DFT results

PET-OMAD-S (machine-learned potential) gives ordered In₀.₅Al₀.₅Sb (P3m1, No. 156) a bulk modulus B of 46 GPa.

MACE-MPA-0 (machine-learned potential) gives LiAsO₃ (R3̄c, No. 167) a G_VRH of 15.91 GPa, a VRH Young's modulus of 40.95 GPa, a stiffness matrix element C11 of 91.21 GPa, a stiffness matrix element C12 of 45.86 GPa, a stiffness matrix element C13 of 3.79 GPa and a stiffness matrix element C33 of 41.13 GPa.

SCAN gives Sc₆VTe₂ (P6̄2m, No. 189) a theoretical band gap of 0.00 eV.

vdW-DF2 gives monoclinic GaAlO3 (C2/m) (-3% biaxial strain in the (001) plane, other dimensions held) a hole effective mass (harmonic mean over directions) of 2.442 m_e.

PBEsol predicts that elpasolite K₂NaFeF₆ has a magnetic moment of 0.50 Bohr magnetons per atom.

CHGNet 0.3.0 (machine-learned potential) gives purple plague (AuAl₂) a bulk modulus B of 105 GPa.

PBEsol gives RuNi₃Ge₃Si (Pm, No. 6) (biaxial ε∥ = -2.4%, (001) plane) an atomic volume of 12.9 Å³ per atom.

SevenNet-l3i5 (machine-learned potential) predicts that Te₂MoO₉ (Cmmm, No. 65) has a bulk modulus B of 133 GPa.